## Ti2NbCN2(001) (Immm), slab thickness = 18.3 Å
SevenNet-l3i5 (machine-learned potential) results
surface energy: 2.1 J m-2

## CsRbClI (R3m), (11-20) surface, 7.7 Å film
DFT-PBEsol results
remark: doubtful: it includes the strain energy of another functional's geometry
surface energy: 0.2 J m-2

## CoNiSi2(110) (Pmm2), slab thickness = 4.3 Å
r2SCAN+rVV10 results
remark: doubtful: it includes the strain energy of another functional's geometry
surface energy: 1.6 J m-2

## Ta2WSi6(001) (C222), slab thickness = 6.5 Å
DFT-PBE results
remark: doubtful: it includes the strain energy of another functional's geometry
surface energy: 2.3 J m-2

## Ge2Sb2Te5 (Cm), (010) surface, 6.0 Å film
DFT-PBEsol results
surface energy: 0.2 J m-2

## InAuPdSn (P3m1), (11-20) surface, 6.3 Å film
DFT (r2SCAN) results
remark: doubtful: it includes the strain energy of another functional's geometry
surface energy: 0.9 J m-2

## CoAg(10-10) (P63/mmc), slab thickness = 9.2 Å
DFT-PBEsol results
surface energy: 1.0 J m-2

## CsPbBr3 (cesium lead tribromide) (Pnma), (010)-oriented surface, slab thickness = 4.5 Å
revPBE results
remark: doubtful: it includes the strain energy of another functional's geometry
surface energy: 0.0 J m-2

## MgZnO2(010) (Cm), slab thickness = 4.9 Å
MACE-MPA-0 (machine-learned potential) results
surface energy: 1.2 J m-2

## InGaNAs (R3m), (11-20) surface, 5.7 Å film
PET-OMat-S (machine-learned potential) results
surface energy: 0.7 J m-2

## PdF2-type magnesium fluoride(001), slab thickness = 7.4 Å
SevenNet-l3i5 (machine-learned potential) results
surface energy: 0.7 J m-2

## FeCo2Ni(100) (I-4m2), slab thickness = 7.0 Å
PET-OMat-S (machine-learned potential) results
surface energy: 2.5 J m-2

## CrB4 (chromium tetraboride) (Immm), (110)-oriented surface, slab thickness = 4.9 Å
MACE-MPA-0 (machine-learned potential) results
surface energy: 2.2 J m-2

## rock-salt PbTe (Fm-3m), (001) surface, 6.4 Å film
PW91 results
remark: doubtful: it includes the strain energy of another functional's geometry
surface energy: 0.2 J m-2

## Hf2Mo2CN(100) (Cmmm), slab thickness = 10.4 Å
PET-OMat-S (machine-learned potential) results
surface energy: 1.7 J m-2

## InF3 (indium(III) fluoride) (R-3c), (11-20)-oriented surface, slab thickness = 8.1 Å
MACE-MPA-0 (machine-learned potential) results
surface energy: 0.7 J m-2

## B35 iron germanide(10-10), slab thickness = 7.1 Å
DFT-PBEsol results
surface energy: 1.6 J m-2

## CoNiB2 (Amm2), (010) surface, 7.2 Å film
DFT-PBEsol results
surface energy: 3.2 J m-2

## cubic cadmium(II) fluoride(110), slab thickness = 11.2 Å
optB86b-vdW results
remark: doubtful: it includes the strain energy of another functional's geometry
surface energy: 0.7 J m-2

## Ta2NbAl9 (C2/m), (100) surface, 13.6 Å film
DFT (LDA) results
surface energy: 1.9 J m-2

## CdZnTe2(11-20) (P3m1), slab thickness = 6.6 Å
SevenNet-0+D3(BJ) (machine-learned potential) results
surface energy: 0.3 J m-2

## ReTe2 (rhenium ditelluride) (Pa-3), (110)-oriented surface, slab thickness = 9.2 Å
optB86b-vdW results
remark: doubtful: it includes the strain energy of another functional's geometry
surface energy: 1.0 J m-2

## Pb5Se4Te (R-3m), (11-20) surface, 4.4 Å film
DFT-PBEsol results
surface energy: 0.3 J m-2

## NbMoAs2 (Imm2), (100) surface, 8.3 Å film
DFT (r2SCAN) results
remark: doubtful: it includes the strain energy of another functional's geometry
surface energy: 2.0 J m-2

## TiTa2NbO8(010) (Imm2), slab thickness = 6.9 Å
MACE-MPA-0 (machine-learned potential) results
surface energy: 0.7 J m-2

## L10 NiFe (P4/mmm), (110) surface, 7.1 Å film
EAM (force field) results
surface energy: 1.7 J m-2

## BaGeF6 (barium hexafluorogermanate) (R-3m), (11-20)-oriented surface, slab thickness = 11.2 Å
vdW-DF-cx results
remark: doubtful: it includes the strain energy of another functional's geometry
surface energy: 0.4 J m-2

## GaAlO3 (R3c), (11-20) surface, 7.3 Å film
PBE+D3(BJ) results
remark: doubtful: it includes the strain energy of another functional's geometry
surface energy: 2.0 J m-2

## MgZn3O4(010) (Amm2), slab thickness = 4.0 Å
MACE-MPA-0+D3(BJ) (machine-learned potential) results
surface energy: 2.6 J m-2

## Cs2O (caesium oxide) (R-3m), (11-20)-oriented surface, slab thickness = 6.4 Å
PET-OMat-S+D3(BJ) (machine-learned potential) results
surface energy: 0.3 J m-2

## PdNiSi(10-10) (P-62m), slab thickness = 5.3 Å
DFT-PBEsol results
surface energy: 2.1 J m-2

## Ga3As2Sb(010) (Imm2), slab thickness = 6.3 Å
PBE+D3(BJ) results
remark: doubtful: it includes the strain energy of another functional's geometry
surface energy: 0.8 J m-2